DFT results

- HfNb₂VC₄ in I4/mmm, #139: DFT-r2SCAN calculated bandgap energy 0.00 eV
- L12 Fe₃Pt in Pm3̄m, #221, (111) in-plane biaxial strain of -3%: r2SCAN+SOC calculated bandgap energy 0.00 eV
- SiBr₂Cl in C2/m, #12, under 2 GPa: rVV10 volume per atom 27.7 Å³ per atom
- PbHgS₂ in Pmc2₁, #26, constrained to the CdHgS₂ lattice: DFT-r2SCAN mean NN distance 2.568 Å, average distance from the Pb site to its 4 nearest neighbors 2.890 Å